Calculated properties

## SnZnTe2 [P63mc], sheet, 2 layers
r²SCAN+D3(BJ) results
remark: doubtful
ionization energy: 5.89 eV

## ordered Hg0.4Zn0.6Se0.6Te0.4(11-20) slab [R3m], d_slab = 4.2 Å
HSE06 results
ionization energy: 6.01 eV